elemental silicon (Fd-3m, #227), Sb substituting for Si at the (111) coherent twin boundary, charge 0, carrier retained (heavily doped case), bulk site taken as zero by r2SCAN (VASP) (remark: not checked against measurements) → site energy ΔE in a hexagonal (ABA) stacking environment, 1.2 Å from the central plane of the planar defect -0.049 eV, site energy at 2.0 Å from the fault center (cubic stacking) -0.026 eV, site energy at 4.3 Å from the fault center (cubic stacking) 0.008 eV, site energy at 5.1 Å from the fault center (cubic stacking) 0.000 eV, site energy at 7.5 Å from the fault center (cubic stacking) 0.002 eV
aluminium (Fm-3m, #225), isolated 1.84 nm thick (111) slab, 8 ML, T = 300 K, I ∥ [1-21] by PBEsol on rescaled r2SCAN geometries (remark: not checked against measurements) → ballistic conductance per unit width at E − E_F = -0.2 eV 29.6 G₀/nm, ballistic conductance per unit width at E − E_F = -0.1 eV 30.1 G₀/nm, ballistic conductance per unit width at E − E_F = +0.1 eV 29.6 G₀/nm, ballistic conductance per unit width at E − E_F = +0.2 eV 29.5 G₀/nm
amorphous Hf2Si2O5N2, reaction Si-N + H2O → Si-OH + H-N of one molecule with one Si-N bond, at one 1.7 Å bond picked as typical, with the attacked Si bonded to 2 O and 2 N, and the leaving N to 3 Si at angles of 122° and 123° to the bond by r2SCAN+rVV10 (remark: a learned potential made the glass; other bonds change too; the attacked bond doesn't fully break) → zero-point vibrational energy correction to the reaction energy (isolated molecule and bare glass as reactants) 0.12 eV
initially clean NiAl(110) after adsorption of 17.3 Cl atoms per nm², reaction Cl(g) → Cl(surface), 0.92 nm² slab cell by rev-vdW-DF2//r2SCAN+rVV10 (remark: r2SCAN+rVV10 missed its lab check; a rebuilt layer, which a real surface needn't reach) → cumulative average reaction energy up to this coverage, starting from zero -3.21 eV